First-principles data

## Cr2Ru5Rh5 [Pmmm], 1 + 1 superlattice
r2SCAN results
calculated E_gap: 0.00 eV